We ran DFT (LDA) on As3 Ga5 In1 P3 (space group Pmm2, no. 25) and found that its formation energy per atom is -0.32 eV/atom.